compound, space group, case, theory, remark, result
orthorhombic YScGaN3, Imm2, -, PBEsol, -, maximum first-shell bond length around yttrium 2.375 Å
monoclinic YMn2O4, C2/c, under biaxial strain of +1% in the (001) plane, PBE, not the ground state, maximum first-shell bond length around yttrium 2.276 Å; out-of-plane strain ε⊥ for the (001) orientation -1.192 %
orthorhombic Y2Sc5InN8, Cmmm, -, r2SCAN, -, maximum first-shell bond length around yttrium 2.355 Å
monoclinic Sc5YN6, C2/m, uniaxial strain ∥ [100]: +3%, PBEsol, -, maximum first-shell bond length around yttrium 2.397 Å; ⟨ε⊥⟩ -0.563 %
monoclinic yttrium oxyorthogermanate (Y2GeO5), C2/c, under biaxial strain of -1.2% in the (100) plane, PBEsol, -, maximum first-shell bond length around yttrium 2.539 Å; out-of-plane strain ε⊥ for the (100) orientation 0.662 %
M'-type yttrium tantalate, -, at 7.5 GPa, PBE, -, maximum first-shell bond length around yttrium 2.459 Å; volume change -4.908 %
monoclinic Y6TaNbO14, C2/m, under biaxial strain of +1.5% in the (010) plane, PBE, -, maximum first-shell bond length around yttrium 2.605 Å; out-of-plane strain ε⊥ for the (010) orientation -1.183 %
monoclinic YAlTaNbO8, P2, uniaxial strain ∥ [010]: +1%, PBE, -, maximum first-shell bond length around yttrium 2.319 Å; ⟨ε⊥⟩ -0.277 %
monoclinic YLuTa2O8, C2, under biaxial strain of +1.2% in the (001) plane, r2SCAN, -, maximum first-shell bond length around yttrium 2.464 Å; out-of-plane strain ε⊥ for the (001) orientation -1.024 %
orthorhombic RbYOTe, Pmm2, under biaxial strain of -1.5% in the (001) plane, PBEsol, -, maximum first-shell bond length around yttrium 2.131 Å; out-of-plane strain ε⊥ for the (001) orientation 2.184 %
YInGa4Al2N8, Pm, +1.2% uniaxial strain along [100], PBEsol, -, maximum first-shell bond length around yttrium 2.227 Å; ⟨ε⊥⟩ -0.348 %
orthorhombic CaYAl8, Cmmm, uniaxial strain ∥ [010]: +1.2%, PBE, -, maximum first-shell bond length around yttrium 3.578 Å; ⟨ε⊥⟩ -0.541 %